First-principles data

- Cu-segregated Mo(110)/3C-SiC(111) coincidence interface, Si-terminated, one solute atom per 0.84 nm², matched at 6:5 surface cells, rotated by 19.5°, SiC strained by 2.3% and 0.2%: RPBE (remark: the same calculation in r2SCAN missed its lab check; an idealized interface, with no sites tried inside the SiC) Rice-Wang change in the work of separation per solute atom (negative if embrittling) (solute on the Mo fracture surface) -0.76 eV
- aqueous-phase oxidation of InCl2(H2O)-AsH2 (a model cluster for InAs) with H2O2 at the In-As bond, 3 further explicit waters, etchant at 1 mol/L, an alternative to the lowest path found, one-step oxidation: ωB97M-V/C-PCM//B3LYP-D4 (remark: this method missed its lab check; a closed shell was kept, though an open one is lower; probably too high, as this functional overestimates saddles with a long O-O bond; the metal has fewer neighbors than in many solids, so may react far more easily than its film; the metal may hold too few waters; ωB97M-V's barriers on metals are below measured ones) Gibbs energy barrier at 25 °C (largest rise from the reactants or any minimum reached first) 121.3 kJ/mol
- polar o-HfO2 with 12.5% of the cations replaced by La and 3.12% of the O sites left vacant as compensation, (111) film at 0% biaxial strain, one quasi-random Hf28La4O62 cell, uniform polarization reversal with oxygen crossing the cation planes, through Pbcm: HSE06 on r²SCAN+rVV10 geometries (remark: includes an atom's hop to another site) theoretical band gap (at the transition state) 4.64 eV
- a-In-Ga-O (cation ratio In:Ga = 1:2), Ga atom (bonded to 4 O; 3.38 Å from the defect) at interstitial H (charge +1; as a hydroxyl; nearest metals Ga at 2.2 Å, Ga at 2.4 Å, Ga at 2.5 Å, In at 2.9 Å and Ga at 3.3 Å): r²SCAN (remark: such values missed their lab check; a learned potential made the glass) quadrupole coupling C_Q of ⁷¹Ga 8.6 MHz, field-gradient asymmetry η 0.36
- one N atom on free-standing monolayer h-BN with a four-atom hole (one N and its three neighbours) whose 6 rim atoms are replaced by O, where it lands: r²SCAN+rVV10 net spin moment 3 μB
- N3Ta4 in I4/mmm, Cu interstitial (Cu_i), vacancy-ordered rock-salt structure: optB86b-vdW on r²SCAN geometries (remark: not checked against measurements) solution energy (against bulk Cu) 3.18 eV
- Si(111) with a full layer of H, one on each top Si atom, etch step (*Si)SiF3 + F(g) → *Si• + SiF4(g) (F• breaking the last Si-Si back bond), 1.15 nm² cell: r²SCAN+rVV10 (remark: this method missed its lab check on barriers; no saddle was found; semilocal DFT tends to lower or remove radicals' barriers) activation barrier (from the start of the path) 0.00 eV
- O-deficient site (V_O) with 2 F added, close to the monoclinic HfO2(001)/a-SiO2 interface, 5.9 Å into the monoclinic HfO2 from interface 1: TASK (remark: one site in one model; shallow levels aren't counted; its depth differs with its charge) stable charge with the Fermi level at the VBM of monoclinic HfO2 2 e, stable charge with the Fermi level at the CBM of monoclinic HfO2 -2 e
- the reactant complex of the gas-phase abstraction Hf(CH3O)4 + O → Hf(CH3O)3(HCHO) + OH, triplet: r²SCAN-D4//ωB97X-D3(BJ) (remark: not checked against measurements) enthalpy at 298 K relative to the separated reactants -81.5 kJ/mol
- amorphous oxide with a metal composition of In:Ga:Zn = 3:1:2, O atom (bonded to 1 In, 1 Ga and 1 Zn; 3.03 Å from the defect) at an O vacancy with one H 2.3 Å away (charge -1; as H on metal; the missing O was bonded to 3 In and 1 Ga; the metals nearest to the vacant site are Ga at 1.8 Å, In at 2.1 Å, In at 2.3 Å, In at 2.7 Å and Zn at 3.0 Å): HSE06 on r²SCAN geometries (remark: such values missed their lab check; a learned potential made the glass; the structure isn't a minimum in HSE06; it may ionize in a larger cell; metals trap two of the electrons, and in HSE06 such forms are almost never as stable as charge +1) quadrupole coupling C_Q of ¹⁷O 5.20 MHz
- non-crystalline MgSiO3, reaction Si-O + H2 → Si-H + H-O of one molecule with one Si-O bond, at one 1.63 Å bond picked as typical, with the attacked Si bonded to 4 O, and the leaving O to 1 Si and 2 Mg at angles of 117° and 125° to the bond: rev-vdW-DF2 on r²SCAN+rVV10 geometries (remark: barely checked against measurements; a learned potential made the glass; other bonds change too; probably about 0.2 eV too low, to judge by coupled cluster on molecules; the search is unsure in glasses with a metal; the highest of 3 saddles; a higher saddle may lie on the way) transition-state energy (relative to the free gas and the empty glass) 2.43 eV
- polar o-HfO2 with 6.25% of the cations replaced by Y and 1.56% of the O sites left vacant as compensation, (001) film at +2% biaxial strain, one quasi-random Hf30Y2O63 cell, uniform polarization reversal with the polar and spacer layers swapping roles: LDA (remark: not checked against measurements; probably an upper bound) switching barrier 28.4 meV per formula unit
- hydroxylated hexagonal La2O3(0001), with 10.0 OH per nm², surface O atom (bonded to 3 La, and to Mo of the adsorbate; 0.8 Å below the adsorbate-free surface's top heavy atom) beside intact adsorbed MoO2Cl2, coverage 0.83 per nm²: HSE06 ΔSCF on r²SCAN+rVV10 geometries (remark: its lab check passed, but had no case like this; one of several forms of this termination; the surface is metastable, as it has a lower form; partly dissociated, with a bond stretched by over 18%; the substrate's O line converged slowly; a bond of the surface opens; a little less sure, as it converged slowly) core-level O 1s binding-energy shift (relative to the substrate's own line) 1.88 eV
- wurtzite ZnO with Be on 25% of the cation sites, (0001) film at +3% biaxial strain, one quasi-random Zn36Be12O48 cell, uniform polarization reversal through the layered hexagonal structure: r²SCAN+rVV10 volume per cation site (at the transition state) 20.61 Å³, c/a ratio (at the transition state) 1.478, theoretical band gap (at the transition state) 2.18 eV
- (21-31) twin boundary in hcp Ru with Ni solute, substituting for Ru 0.9 Å from the boundary plane, one solute atom per 0.93 nm²: r²SCAN (remark: this method missed its lab check) segregation energy from a substitutional site in bulk Ru (negative if bound) -0.58 eV
- a-In-Zn-O (cation ratio In:Zn = 1:3), O atom (bonded to 1 In and 3 Zn; to 1 In and 2 Zn without the defect; 3.93 Å from the defect) at interstitial H (charge +1; as a hydroxyl; nearest metals Zn at 2.2 Å, Zn at 2.3 Å, Zn at 2.5 Å, Zn at 2.7 Å and Zn at 2.7 Å): r²SCAN (remark: such values missed their lab check; a learned potential made the glass) quadrupole coupling C_Q of ¹⁷O 3.62 MHz, field-gradient asymmetry η 0.09
- gaseous CaO, name: calcium monoxide: binary-encounter-Bethe (BEB) theory on G0W0 levels//ωB97X-D3(BJ) (remark: not checked against measurements) total electron-impact ionization cross section at 8 eV 1.12 Å², total electron-impact ionization cross section at 10 eV 2.58 Å², total electron-impact ionization cross section at 12 eV 3.80 Å², total electron-impact ionization cross section at 15 eV 5.19 Å², total electron-impact ionization cross section at 20 eV 6.72 Å², total electron-impact ionization cross section at 30 eV 8.32 Å²
- amorphous CaMgSi2O6, reaction Ca-O + HF → Ca-F + H-O of one molecule with one Ca-O bond, at one 2.29 Å bond picked for a low transition state, with the attacked Ca bonded to 7 O, and the leaving O to 1 Si, 1 Mg and 1 Ca at angles of 93° and 143° to the bond: PBE0-D3(BJ) on r²SCAN+rVV10 geometries (remark: a learned potential made the glass) theoretical gap of the cell at Γ (before the molecule comes) 6.69 eV
- amorphous oxide with a metal composition of In:Ga:Zn = 3:1:1, In atom (bonded to 5 O and 1 H; to 6 O without the defect; 2.01 Å from the defect) at an O vacancy with one H 3.6 Å away (charge -1; as H on metal; the missing O was bonded to 2 In and 1 Zn; the metals nearest to the vacant site are In at 1.6 Å, In at 2.1 Å, In at 2.2 Å, Zn at 2.6 Å and Zn at 3.1 Å): r²SCAN (remark: such values missed their lab check, which had only other elements; a learned potential made the glass; it may ionize in a larger cell; metals trap two of the electrons, and in HSE06 such forms are almost never as stable as charge +1) quadrupole coupling C_Q of ¹¹⁵In -172 MHz, field-gradient asymmetry η 0.59
- the reaction Mo(NH3)I2* → MoI2* + NH3* on Mo/N-terminated β-Mo2N(001): harmonic transition-state theory on rev-vdW-DF2 (remark: this method missed its lab check on barriers; the barrier may be far too high, as the path may not begin at the reactant's lowest pose) log10 of the forward rate constant in s⁻¹ (200 °C) 6.5, log10 of the forward rate constant in s⁻¹ (300 °C) 7.7, log10 of the forward rate constant in s⁻¹ (400 °C) 8.6
- cobalt aluminide in Pm-3m, in shear on (112) along [-1-11], other stresses relaxed: r²SCAN strain normal to the plane (at 1.4% shear strain) 0.1 %, strain normal to the plane (at 3.5% shear strain) 0.5 %, strain normal to the plane (at 7% shear strain) 1.1 %, strain normal to the plane (at 10.5% shear strain) 1.8 %, strain normal to the plane (at 14% shear strain) 2.6 %, strain normal to the plane (at 17.5% shear strain) 3.4 %
- amorphous Ga-Zn oxide (Ga:Zn = 5:1), Ga atom (bonded to 4 O; 3.89 Å from the defect) at an O vacancy holding one H (charge +1; as H on metal; the missing O was bonded to 3 Ga; nearest metals Ga at 1.7 Å, Ga at 2.7 Å, Ga at 2.8 Å, Ga at 3.1 Å and Ga at 3.4 Å): r²SCAN (remark: not checked against measurements; a learned potential made the glass; without the cell's charged background, about 0.2 eV higher per unit of positive charge; with the core hole its sign may differ) initial-state Ga 1s binding-energy shift (relative to its element's mean in the defect-free film) -0.03 eV, initial-state Ga 1s binding-energy shift (relative to the same atom without the defect) -0.02 eV
- the reaction SiHOC(CF3)(CHC(CF3)(O))* → SiOC(CF3)(CHC(CF3)(O))* + H* on Ir(100): optB88-vdW//rev-vdW-DF2 (remark: the same calculation in rev-vdW-DF2 missed its lab check; the barrier may be far too high, as the top wasn't joined to the reactant; no saddle, as the path falls straight to the products) energy of the proposed path's top above the adsorbed reactant 0.85 eV
- hafnia in Pca21, N–Mg complex (N_O–Mg_Hf), charge +2, spin 1/2, on the O site with 3 Hf at a mean 2.10 Å, about C1 symmetry, nucleus: Hf with 7 O at 2.08 to 2.28 Å, 3.02 Å from the atom with the most spin: DD-PBE0 on HSE06 geometries (remark: the electron may be partly the host's own) net spin on the atom (in its Voronoi cell) 0.011 electrons